[r²SCAN with HSE06 band edges] HfO2 (P42/nmc), Gd substitutional on Hf, Δμ_i = 0 for all elements, relative to the elemental phases (remark: the guest's 4f shell is frozen; not checked against measurements): midgap formation energy = 0.69 eV, favored charge state for the Fermi level at the gap center = -1 e
[HSE] rutile TiO2 (P42/mnm), Pt substitutional on Ti, Δμ_i = 0 for all elements, relative to the elemental phases (remark: a hybrid suits this metal reservoir poorly; not checked against measurements): midgap formation energy = 8.10 eV, favored charge state for the Fermi level at the gap center = 0.00 e, formation energy at the VBM for charge state +2 = 6.98 eV, formation energy at the VBM for charge state +1 = 7.42 eV, formation energy at the VBM for charge state 0 = 8.10 eV, formation energy at the VBM for charge state -1 = 11.03 eV
[HSE] 2H-MoS2 (P63/mmc), Ni on Mo's site, with the pure elements as reservoirs (remark: a lower state may be missing; a hybrid suits this metal reservoir poorly; not checked against measurements): midgap formation energy = 4.65 eV, favored charge state for the Fermi level at the gap center = -1 e, formation energy at the VBM for charge state -1 = 5.38 eV, formation energy at the VBM for charge state -2 = 6.66 eV
[r²SCAN with HSE06 band edges] zincblende AlAs, interstitial Ru, Δμ_i = 0 for all elements, relative to the elemental phases (remark: a lower state may be missing; not checked against measurements): midgap formation energy = 2.25 eV, favored charge state for the Fermi level at the gap center = 0.00 e
[HSE] 2H-WSe2 (P63/mmc), interstitial Li, with the pure elements as reservoirs (remark: a lower state may be missing; not checked against measurements): midgap formation energy = -0.49 eV, favored charge state for the Fermi level at the gap center = 1 e, formation energy at the VBM for charge state +1 = -1.25 eV
[HSE] ordered Hf0.5Zr0.5O2 (P-1), As substitutional on O, ordered alloy, Wyckoff position 2i with 1 Hf, 2 Zr and 1 O neighbors at an average distance of 2.20 Å, chemical potentials of the pure elements (remark: not checked against measurements): midgap formation energy = 7.90 eV, favored charge state for the Fermi level at the gap center = 3 e, formation energy at the VBM for charge state +3 = -0.27 eV, formation energy at the VBM for charge state +1 = 5.29 eV, formation energy at the VBM for charge state -1 = 12.40 eV
[HSE] wurtzite GaN, As substitutional on N, Δμ_i = 0 for all elements, relative to the elemental phases (remark: not checked against measurements): midgap formation energy = 3.53 eV, favored charge state for the Fermi level at the gap center = 0.00 e, formation energy at the VBM for charge state +1 = 2.90 eV, formation energy at the VBM for charge state 0 = 3.53 eV
[r²SCAN with HSE06 band edges] alpha-Ga2O3 (R-3c), Bi on Ga's site, with the pure elements as reservoirs (remark: not checked against measurements): midgap formation energy = 4.12 eV, favored charge state for the Fermi level at the gap center = 1 e
[rev-vdW-DF2 with HSE06 band edges] zincblende CdS (F-43m), interstitial Si, Δμ_i = 0 for all elements, relative to the elemental phases (remark: a lower state may be missing; the guest may have taken a host atom's site; not checked against measurements): midgap formation energy = 1.92 eV, favored charge state for the Fermi level at the gap center = 2 e
[rev-vdW-DF2 with HSE06 band edges] ferroelectric LiTaO3 (R3c), As on Ta's site, with the pure elements as reservoirs (remark: not checked against measurements): midgap formation energy = 6.64 eV, favored charge state for the Fermi level at the gap center = 0.00 e
[r²SCAN with HSE06 band edges] diamond cubic Si (Fd-3m), interstitial P, with the pure elements as reservoirs (remark: a lower state may be missing; not checked against measurements): midgap formation energy = 3.31 eV, favored charge state for the Fermi level at the gap center = 1 e
[HSE] 4H-SiC (P63mc), K substitutional on C, 2b site, 4 Si neighbours, mean distance 1.88 Å, μ_i = μ_i(elemental phase) (remark: a lower state may be missing; not checked against measurements): midgap formation energy = 12.04 eV, favored charge state for the Fermi level at the gap center = 1 e, formation energy at the VBM for charge state +4 = 6.86 eV, formation energy at the VBM for charge state +3 = 7.88 eV, formation energy at the VBM for charge state +2 = 9.03 eV, formation energy at the VBM for charge state +1 = 10.47 eV
[r²SCAN with HSE06 band edges] zincblende Ge0.5Si0.5 (F-43m), Y substitutional on Si, Δμ_i = 0 for all elements, relative to the elemental phases (remark: not converged with the cell's size; not checked against measurements): midgap formation energy = 1.72 eV, favored charge state for the Fermi level at the gap center = -1 e
[rev-vdW-DF2 with HSE06 band edges] ordered Sc0.125Al0.875N (Cm), Sn substitutional on Sc, atomically ordered alloy, each species in equilibrium with its pure elemental phase (remark: not checked against measurements): midgap formation energy = 3.76 eV, favored charge state for the Fermi level at the gap center = 1 e
[HSE] cubic Sc2O3, interstitial Li, Δμ_i = 0 for all elements, relative to the elemental phases (remark: a lower state may be missing; not checked against measurements): midgap formation energy = -0.77 eV, favored charge state for the Fermi level at the gap center = 1 e, formation energy at the VBM for charge state +1 = -3.63 eV, formation energy at the VBM for charge state 0 = 1.82 eV
[r²SCAN with HSE06 band edges] polar orthorhombic ZrO2, B substitutional on Zr, Δμ_i = 0 for all elements, relative to the elemental phases (remark: not checked against measurements): midgap formation energy = 5.60 eV, favored charge state for the Fermi level at the gap center = -1 e
[rev-vdW-DF2 with HSE06 band edges] ordered Ga0.125Al0.875N (Cm), Ru substitutional on Al, ordered alloy, Wyckoff position 4b coordinated by 4 N atoms at 1.89 Å on average, using elemental reservoirs (remark: not checked against measurements): midgap formation energy = 6.62 eV, favored charge state for the Fermi level at the gap center = 1 e
[r²SCAN with HSE06 band edges] Si2CN4 (Aea2), Ge substitutional on C, Δμ_i = 0 for all elements, relative to the elemental phases (remark: not converged with the cell's size; not checked against measurements): midgap formation energy = 3.18 eV, favored charge state for the Fermi level at the gap center = -1 e
[r²SCAN with HSE06 band edges] zincblende ZnSe (F-43m), interstitial Ru, Δμ_i = 0 for all elements, relative to the elemental phases (remark: a lower state may be missing; not checked against measurements): midgap formation energy = 3.34 eV, favored charge state for the Fermi level at the gap center = 1 e
[r²SCAN with HSE06 band edges] cuprite Cu2O, interstitial F, Δμ_i = 0 for all elements, relative to the elemental phases (remark: a lower state may be missing; not checked against measurements): midgap formation energy = -1.94 eV, favored charge state for the Fermi level at the gap center = -1 e
[rev-vdW-DF2 with HSE06 band edges] zinc-blende InAs (F-43m), interstitial H, with the pure elements as reservoirs (remark: not checked against measurements): midgap formation energy = 0.76 eV, favored charge state for the Fermi level at the gap center = 1 e
[HSE] ferroelectric LiNbO3 (R3c), Hf substitutional on Li, Δμ_i = 0 for all elements, relative to the elemental phases (remark: a hybrid suits this metal reservoir poorly; not checked against measurements): midgap formation energy = -5.46 eV, favored charge state for the Fermi level at the gap center = 3 e, formation energy at the VBM for charge state +3 = -13.30 eV, formation energy at the VBM for charge state +2 = -8.98 eV
[r²SCAN with HSE06 band edges] zinc-blende AlP (F-43m), interstitial W, with the pure elements as reservoirs (remark: a lower state may be missing; not checked against measurements): midgap formation energy = 3.86 eV, favored charge state for the Fermi level at the gap center = 1 e
[HSE] Dy2O3 (Ia-3), interstitial H, with the pure elements as reservoirs (remark: a lower state may be missing; the guest's 4f shell is frozen; not checked against measurements): midgap formation energy = 0.00 eV, favored charge state for the Fermi level at the gap center = 1 e, formation energy at the VBM for charge state +1 = -2.73 eV